First-principles data

amorphous Si2N2O with 1.7 NH2, 3.4 OH and 3.4 NH per nm², reaction O-H* + HfCl4 → O-HfCl3* + HCl, 1.18 nm² cell, gas at 10 Pa / transition-state theory on optB88-vdW//r2SCAN+rVV10 (remark: r2SCAN+rVV10 missed its lab check on sticking probabilities; includes a surface proton's move; its edge-sharing tetrahedra may be unusually reactive; one patch of a glass that a learned potential made; the saddle may be that of another motion; the slab has a lower form) / k_B T² d ln k/dT for the reaction from the adsorbed state at 250 °C 0.87 eV / log10[k(250 °C)/s⁻¹] for the adsorbed precursor state reacting 4.1
HfO2 in the tetragonal P42/nmc structure with Ba replacing 6.25% of the cations, charge-balanced by vacancies on 3.12% of the O sites, stress-free, one quasi-random Hf30Ba2O62 cell / HSE06 on r2SCAN+rVV10 geometries (remark: not checked against measurements; the tetragonal cell is distorted, and is tetragonal only on average) / energy of the highest filled state with respect to the polar Pca2_1 phase's, with the anions as the alignment reference -0.10 eV / ΔE_C relative to the polar Pca21 phase (aligned at the anions) 0.35 eV